DFT results

bare (110)-oriented molybdenum surface, ordered monolayer of the sulfonic acid C18H38O3S (R-SO3H → RSO3* + ½ H2, R = octadecyl) / BEEF-vdW on rev-vdW-DF2 geometries (remark: this kind of calculation missed its lab check) / grafting density giving the lowest per-molecule energy (of 3.58, 4.09 and 4.77) 3.58 molecules/nm²
bare (0001)-oriented cobalt surface, ordered monolayer of the alkyne C10H18 (R-C≡CH → RCC* + ½ H2, R = octyl) / BEEF-vdW on rev-vdW-DF2 geometries (remark: this kind of calculation missed its lab check) / grafting density giving the lowest per-molecule energy (of 3.81, 4.76 and 5.44) 3.81 molecules/nm²
bare anatase TiO2(101), ordered monolayer of the thiol C11H24OS (R-SH → RS* + H*, R = 11-hydroxyundecyl, H* on a surface anion) / BEEF-vdW on rev-vdW-DF2 geometries (remark: this kind of calculation missed its lab check; at one density or more, protons moved, so the layer isn't quite the equation's product) / grafting density giving the lowest per-molecule energy (of 2.58, 3.45 and 5.17) 2.58 molecules/nm²
bare (111)-oriented copper surface, ordered monolayer of the phosphonic acid C8H19O3P (R-PO(OH)2 → RPO3H* + ½ H2, R = octyl) / rev-vdW-DF2 (remark: this kind of calculation missed its lab check) / grafting density giving the lowest per-molecule energy (of 3.64, 4.55 and 5.21) 4.55 molecules/nm²
adsorbate-free α-Al₂O₃(0001), ordered monolayer of C6H6O (R-OH → RO* + H*, R = phenyl, H* on a surface anion) / BEEF-vdW on rev-vdW-DF2 geometries (remark: this kind of calculation missed its lab check) / grafting density giving the lowest per-molecule energy (of 2.56, 3.41 and 5.11) 3.41 molecules/nm²
bare (111)-oriented gold surface, ordered monolayer of the carboxylic acid C5H10O2 (R-COOH → RCOO* + ½ H2, R = butyl) / BEEF-vdW on rev-vdW-DF2 geometries (remark: this kind of calculation missed its lab check; without the herringbone reconstruction) / grafting density giving the lowest per-molecule energy (of 3.92, 4.58 and 5.49) 4.58 molecules/nm²
(1̄11) face of bare monoclinic HfO₂, ordered monolayer of the thiol C12H23F3S (R-SH → RS* + H*, R = 12,12,12-trifluorododecyl, H* on a surface anion) / r2SCAN+rVV10 on rev-vdW-DF2 geometries (remark: this kind of calculation missed its lab check; at one density or more, protons moved, so the layer isn't quite the equation's product) / surface density that minimises the energy per molecule, of the two values 2.29 and 4.58 2.29 molecules/nm²
bare monoclinic ZrO2(-111), ordered monolayer of the carboxylic acid C19H38O2 (R-COOH → RCOO* + H*, R = octadecyl, H* on a surface anion) / BEEF-vdW on rev-vdW-DF2 geometries (remark: this kind of calculation missed its lab check) / surface density that minimises the energy per molecule, of the two values 2.25 and 4.51 2.25 molecules/nm²